Computed values

Q: What does PBEsol on r2SCAN geometries give for an Pt-atom interstitial in amorphous SiCN:H film material with hydrogen concentration of 39 at.% (q = 0, mean over supercells) (remark: not checked against measurements; the glass is a bond-switching model; a lower path may be missing)?
A: The barrier to migrate 10 Å from its lowest site is 2.67 eV.

Task: estimate the r²SCAN result for the recoil ejection of MgF4 from the surface of MgO(100) with each replaced O exchanged for 2 F, 11.4 per nm², starting from the bare surface (outward kick normal to the surface on all of MgF₄ including shared ligands, 1 Mg-F and 7 F-Mg bonds to the surface, Mg 0.45 Å below the highest atom, A = 1.41 nm², T = 0 K).
Answer: mean Bader charge of the Mg bonded to it (before the kick) 1.70 e

Q: What does RPBE//rev-vdW-DF2 give for C adsorbed at the Ni termination of δ-Ni₂Si(100) (b < a < c axis convention) in the presence of 13.4 pre-adsorbed Si per nm² (1.05 nm² surface supercell) (remark: the same calculation in rev-vdW-DF2 missed its lab check on clean surfaces)?
A: The formation energy (against CH4(g) and H2(g)) is 2.24 eV and the change in adsorption energy from the clean surface (positive if weaker) is -0.57 eV.

Task: estimate the r2SCAN on r2SCAN+rVV10 geometries result for the reaction Mg-O + NH3 → Mg-NH2 + H-O of one molecule with one Mg-O bond in amorphous phase of CaMgSi₂O₆ (lowest obtained in a survey of bonds of the same type) (remark: the same calculation in r2SCAN+rVV10 missed its lab check on reaction energies; a learned potential made the glass; the search is unsure in glasses with a metal; the attacked bond doesn't fully break).
Answer: reaction energy (from the free gas and the empty glass, negative if favourable) 0.47 eV

Task: estimate the r2SCAN+rVV10//rev-vdW-DF2 result for the reaction TiCpCl3* + H* → TiCpCl2* + HCl* on Al-terminated γ-TiAl(110) precovered with 6.6 H per nm² (1.37 nm² cell) (remark: the same calculation in rev-vdW-DF2 missed its lab check on clean surfaces' barriers; the energy of spin polarization is rev-vdW-DF2's; the layer rearranges into a lower form than its reference; the layer has a lower arrangement that the search missed; the path's real top is probably higher; only an estimate, as no saddle converged; the slab's lower magnetic state isn't used).
Answer: activation barrier from the separately adsorbed reactants 1.53 eV

Task: estimate the PBEsol ΔSCF on r2SCAN+rVV10 geometries result for a C atom (in C5H2F6O2; bonded to 3 F and C; one of 2 alike) of reacted hexafluoroacetylacetone (enol) (turned into C6H5F6O2 (with CH3 from the slab, on Si)) on amorphous SiO₂ with a surface Si-CH₃ density of 4.1 nm⁻² (adsorbed at a surface density of 0.69 × 10¹⁴ per cm²) (remark: not checked against measurements; one small patch, and a learned potential made the glass; other products may be lower).
Answer: core-level C 1s binding-energy shift (relative to C bonded to 3 F and C in gaseous Hhfac, a mean over 2 such atoms) -1.59 eV

Q: What does LAK on r2SCAN geometries give for an In atom (bonded to 6 O; 2.60 Å from the defect) at interstitial H (charge -1; as a hydroxyl; nearest metals Ga at 2.3 Å, Ga at 2.6 Å, In at 2.6 Å, In at 2.9 Å and Ga at 3.1 Å) in amorphous In-Ga-O with In:Ga = 1:1 (remark: such values missed their lab check, which had only other elements; a learned potential made the glass; metals trap two of the electrons, and in HSE06 such forms are almost never as stable as charge +1; includes a lasting rearrangement of the glass)?
A: The quadrupole coupling C_Q of ¹¹⁵In is 265 MHz.

Q: What does r2SCAN molecular dynamics give for the recoil ejection of AlCl(OH2) from the surface of reconstructed OH-terminated amorphous Al₂O₃ after addition of HCl at 3.6 per nm² (outward normal recoil of the entire AlCl(OH₂) group, E = 10.38 eV (3 Al-O bonds to the substrate, Al depth 1.47 Å from the topmost atom), 1.11 nm² lateral cell, 0 K, 1 trajectory, ejected fragment = kicked atoms + ligands carried along − any that split off) (remark: may be off, as the trajectory didn't conserve energy well; a learned potential made the glass)?
A: The force pulling the departing fragment back (at 10.3 fs) is 3.70 eV/Å, the force pulling the departing fragment back (at 22.3 fs) is 4.66 eV/Å, the force pulling the departing fragment back (at 35.8 fs) is 4.12 eV/Å, the force pulling the departing fragment back (at 52.3 fs) is 2.15 eV/Å, the force pulling the departing fragment back (at 71.8 fs) is 2.96 eV/Å and the force pulling the departing fragment back (at 100.3 fs) is 0.79 eV/Å.

Task: estimate the r2SCAN on HSE06 geometries result for the complex formed by a substitutional indium impurity and a substitutional gold impurity in diamond cubic Si (charge -1, spin 1/2, about Cs symmetry, nucleus: In with 3 Si at 2.53 to 2.54 Å and 1 Au at 2.74 Å, part of the defect, 3.84 Å from the atom with the most spin) (remark: the isotropic part lacks core polarization; in a test radical the isotropic part was over 25% off the all-electron value).
Answer: isotropic ¹¹⁵In hyperfine coupling a -51.0 MHz and axial ¹¹⁵In hyperfine coupling b (A∥ = a + 2b) 6.20 MHz

Task: estimate the r2SCAN on HSE06 geometries result for the complex formed by a zinc substitutional on gallium and an iron substitutional on gallium in beta-Ga₂O₃ (charge +2, spin 3, on the Ga site with 4 O at a mean 1.84 Å and the Ga site with 6 O at a mean 2.00 Å, about C1 symmetry, nucleus: O with 2 Ga at 1.91 to 2.05 Å and 1 Zn at 2.00 Å, 4.7 Å from the atom with the most spin) (remark: the ground state is unsure; in a test radical the isotropic part was over 25% off the all-electron value).
Answer: isotropic ¹⁷O hyperfine coupling a -16.3 MHz and axial ¹⁷O hyperfine coupling b (A∥ = a + 2b) -16.6 MHz

Q: What does r2SCAN on HSE06 geometries give for B on Al's site next to Y on Al's site in wurtzite AlN in P63mc (charge -1, spin 1/2, about Cs symmetry, nucleus: Al with 4 N at 1.88 to 1.92 Å and 1 B at 2.39 Å, 2.39 Å from the atom with the most spin, mean of 2 alike) (remark: the sign means little, as η is near 1)?
A: The quadrupole coupling eQVzz/h of ²⁷Al is 1.89 MHz.

Q: What does DD-RSH-CAM + a hydrogenic model with r2SCAN's band mass give for Mg on Bi's site in rhombohedral Bi2Te3 in R-3m (remark: spin-orbit coupling matters here, and is left out; this method missed its lab check)?
A: The transition level above valence band (0/-1) is 0.00 eV and the transition level below conduction band (0/-1) is 0.70 eV.